compound & space group & system & theory & e²Qq/h of ¹¹⁵In [MHz] & net unpaired spin inside the atomic Voronoi polyhedron [electrons] \\
\hline
bixbyite In2O3 & Ia-3, no. 206 & Rh substitutional on In, charge +1, spin 1/2, on the In site with 6 O at a mean 2.18 Å, about Ci symmetry, nucleus: In with 6 O at 2.13 to 2.24 Å, 3.34 Å from the atom with the most spin, mean of 2 alike & PBEsol on HSE06 geometries & 131 & -0.001 \\